Calculated properties

Task: estimate the r2SCAN result for RbSmC₂O₆ (C2/c, monoclinic) (remark: 4f levels left out).
Answer: band-gap shift per unit pressure 53.0 meV/GPa, calculated band-gap deformation potential dE_g/d ln V -2.89 eV, calculated logarithmic volume derivative of the minimum direct bandgap -2.89 eV and bulk modulus 54.5 GPa

Q: What does r2SCAN give for Zn2PtO4 (Imma)?
A: The band-gap shift per unit pressure is 4.4 meV/GPa, the calculated band-gap deformation potential dE_g/d ln V is -0.74 eV, the calculated logarithmic volume derivative of the minimum direct bandgap is -2.03 eV and the bulk modulus is 169 GPa.

Task: estimate the r2SCAN result for Ca2RuIrO6 (C2/m).
Answer: band-gap shift per unit pressure -6.4 meV/GPa, calculated band-gap deformation potential dE_g/d ln V 1.12 eV, calculated logarithmic volume derivative of the minimum direct bandgap 0.48 eV, d ln M/d ln V 0.68 and bulk modulus 174 GPa

Task: estimate the r2SCAN+rVV10 result for C₃H₁₈N₃Na₃O₉S₃ (R-3, rhombohedral).
Answer: band-gap shift per unit pressure -32.5 meV/GPa, calculated band-gap deformation potential dE_g/d ln V 0.81 eV, calculated logarithmic volume derivative of the minimum direct bandgap 0.46 eV and bulk modulus 24.8 GPa

Task: estimate the r2SCAN result for perovskite SrTaO2N (I4/mcm).
Answer: band-gap shift per unit pressure 10.0 meV/GPa, calculated band-gap deformation potential dE_g/d ln V -1.92 eV, calculated logarithmic volume derivative of the minimum direct bandgap -1.92 eV and bulk modulus 192 GPa

Q: What does r2SCAN+rVV10 give for C₁₅H₁₄CoN₂O₄ (P-1, triclinic)?
A: The band-gap shift per unit pressure is 67.5 meV/GPa, the calculated band-gap deformation potential dE_g/d ln V is -1.02 eV, the calculated logarithmic volume derivative of the minimum direct bandgap is -1.01 eV, the d ln M/d ln V is 0.02 and the bulk modulus is 15.0 GPa.

Task: estimate the r2SCAN+rVV10 result for alpha-HgI₂.
Answer: band-gap shift per unit pressure -71.9 meV/GPa, calculated band-gap deformation potential dE_g/d ln V 1.07 eV, calculated logarithmic volume derivative of the minimum direct bandgap 1.07 eV and bulk modulus 14.9 GPa
Experimentally, it has a bulk modulus of 15.08 GPa (tetragonal, 293 K, adiabatic, Hill average from single-crystal constants, ultrasonic pulse).

Task: estimate the r2SCAN result for MgP6N12H4 (Cmce).
Answer: band-gap shift per unit pressure 17.5 meV/GPa, calculated band-gap deformation potential dE_g/d ln V -1.93 eV, calculated logarithmic volume derivative of the minimum direct bandgap -3.62 eV and bulk modulus 110 GPa